Calculated properties

compound  symmetry  case  theory  remark  result
iridium monosilicide  Pnma  $\mathrm{Ir_{i}}$ defect  PBEsol + defect scattering theory  not checked against measurements; the crystal distorts easily, so it may depend on the cell; only the initial slope, as a whole at.% may add far less; may depend on the cell's size; may not be converged with the cell's size  Tr(Δρ$_{0}$)/(3c) (c → 0) 175 μΩ cm per at.%
suspended 8-cation-layer-thick TiO$_{2}$ membrane cut parallel to the (100) plane of anatase (I41/amd)  -  2×1 cell, with 7 H2O taken up on each face per 72 Å² cell  PBEsol on r2SCAN+rVV10 geometries  not checked against measurements; some molecules are loosely bound and turn easily; sensitive to the arrangement of H  absolute difference in E$_{vac}$ between the top and bottom surfaces 0.00 eV
non-crystalline SiO$_{2}$ carrying 4.1 OH per nm² of surface  -  O atom (in a molecule with no bond to the surface; bonded to C; one of 6 alike) of intact adsorbed Mo(CO)6, coverage 0.69 per nm²  r2SCAN ΔSCF on r2SCAN+rVV10 geometries  its lab check passed, but had no case like this; one small patch, and a learned potential made the glass; the surface is metastable, as it has a lower form  O 1s BE (vs. E$_{vac}$ of the adsorbate-free surface, one-point calibration to experiment) 539.19 eV; O 1s BE shift from the substrate signal 0.99 eV; O 1s BE shift from the substrate line (initial-state part only) 1.74 eV; final-state component of the O 1s CLS (referenced to the substrate line) -0.75 eV
amorphous indium gallium zinc oxide with an atomic ratio of In:Ga:Zn = 2:1:2  -  metal with a share of the trapped electrons at an O vacancy holding one H (charge -1; with two electrons trapped on metals)  r2SCAN ΔSCF  not checked against measurements; a learned potential made the glass; most sites may ionize in a larger cell; some sites aren't minima in HSE06; some sites include a lasting rearrangement of the glass; most sites are probably less stable than at charge +1  1σ width of the Ga 2p core-level shift (CLS) distribution for the 5 sites where that species is Ga 0.11 eV
CH$_{3}$CHI on the (111) surface of rhodium  -  -  rev-vdW-DF2  this method missed its lab check; some starts fell apart, so it may be short-lived  formation energy relative to CH$_{4}$(g), HI(g) and H$_{2}$(g) 1.95 eV
non-crystalline Ta$_{2}$O$_{5}$ with 4.7 surface OH groups per square nanometer  -  trichloro(cyclopentadienyl)hafnium adsorbed, 1.27 nm² cell, gas at 10 Pa  transition-state theory on ωB97M-V//r2SCAN+rVV10  not checked against measurements; includes a surface proton's move; one patch of a glass that a learned potential made; the slab has a lower form  base-10 logarithm of the equilibrium fractional coverage of the intact adsorbate at 250 °C, without reactions 0.0
Si(111), with one H on each top Si atom  -  etch step (*Si)GeH3 + HF(g) → *SiH + GeH3F(g) (HF breaking the last Ge-Si back bond), 1.15 nm² cell  transition-state theory on rev-vdW-DF2//r2SCAN+rVV10  r2SCAN+rVV10 missed its lab check on barriers  log10 of the reaction rate per free site (s⁻¹) from the gas at 1 Torr and 25 °C -23.3; log10 of the reaction rate per free site (s⁻¹) from the gas at 1 Torr and 250 °C -12.1; log10 of the reaction rate per free site (s⁻¹) from the gas at 1 Torr and 600 °C -6.0; log10(k/s⁻¹) from the adsorbed state at 25 °C -16.5
reaction Ta(CH3)3Cl2(g) + 2 SiH3N(CH3)2(g) → TaSi2(s) + 2 CH3NCH2(g) + 3/2 H2(g) + 3 CH4(g) + 2 HCl(g)  -  -  optB88-vdW//rev-vdW-DF2  this method missed its lab check, putting depositions too far uphill  electronic energy of reaction 0.95 eV; reaction free energy ΔG(T = 200 °C, p$_{i}$ = 1 bar for each gas) -2.28 eV; reaction free energy ΔG(T = 300 °C, p$_{i}$ = 1 bar for each gas) -2.90 eV; reaction free energy ΔG(T = 400 °C, p$_{i}$ = 1 bar for each gas) -3.52 eV
InGaZnO$_{4}$ with an amorphous structure  -  O atom (bonded to 1 In, 1 Ga and 1 Zn; 2.96 Å from the defect) at interstitial H (charge -1; as a hydroxyl; nearest metals Zn at 2.1 Å, Ga at 2.4 Å, In at 2.5 Å, Zn at 2.6 Å and Zn at 2.7 Å)  HSE06 on r2SCAN geometries  such values missed their lab check; a learned potential made the glass; metals trap two of the electrons, and in HSE06 such forms are almost never as stable as charge +1; includes a lasting rearrangement of the glass  ¹⁷O NMR quadrupolar coupling parameter C_Q 6.18 MHz
(110) NiF$_{2}$  -  vacancy left by removing a top Ni atom (originally bonded to 5 F) and 2 F, 1.20 nm² cell  r2SCAN+rVV10  not checked against measurements  change in energy once the other metal atoms can change sites -1.06 eV
silicon carbide  P6$_{3}$mc  basal Shockley partial with an angle of 30° between its Burgers vector and line direction, 4H polytype, Burgers vector 1/3⟨1-100⟩, line along ⟨11-20⟩, glide plane (0001), core structure: shuffle set, without the glide set's core column, dipole array with cores 17 Å apart  dielectric-dependent r2SCAN hybrid on r2SCAN geometries  the same calculation in HSE06 missed its lab check; the cell has little or no gap, so it may not be converged; bands overlap or are partly filled  topmost filled level over both cores, measured from the top of the bulk valence band, at a bulk gap of 3.51 eV 1.43 eV; lowest unoccupied state above the bulk valence band maximum, over both dislocation cores, for a bulk band gap of 3.51 eV 1.96 eV
the gas-phase dissociative ionization e⁻ + SFBr → SBr⁺ + F + 2 e⁻  -  -  ωB97M-V//ωB97X-D3(BJ)  not checked against measurements  thermodynamic threshold energy at 0 K 12.89 eV